DFT-HSE06 gives monoclinic ZrTeSe2 in P21/m (carriers: both) a smallest principal electron effective mass (HSE06) of 0.08 m_e, a me* (HSE06, heaviest direction) of 2.64 m_e, a m*_DOS,e (HSE06) of 0.89 m_e, an assured electron density-of-states effective mass (HSE06) of 0.89 m_e, a HSE06 Fermi surface complexity factor for electrons of 7.8 and an assured electron complexity factor (HSE06) of 7.8.

DFT-HSE06 gives cubic LiIn5S8 in F-43m a magnetic moment of 0.0 Bohr magnetons per atom.

HSE06 with spin-orbit coupling where it matters, over all directions gives orthorhombic PbICl in Pnma (carriers: electrons) an average electron effective mass of 1.11 m_e.

r2SCAN+D4 gives triclinic C2H6B2F2 in P-1 a mean atomic volume of 10 Å³/atom.

r2SCAN+rVV10 predicts that RbKAuSb in Pmmn has a bulk modulus B of 20 GPa.

DFT-r2SCAN predicts that cubic ScZrRu2 in Fm-3m has a magnetic moment of 0.0 Bohr magnetons per atom.

DFT-r2SCAN gives Hf3CoIr2Bi3 in Imm2 a computed E_gap of 0.3 eV.

DFT-r2SCAN predicts that tetragonal Ta3Nb6H5O7 in P4/mmm has a shear elastic modulus of 110 GPa and an E of 288 GPa.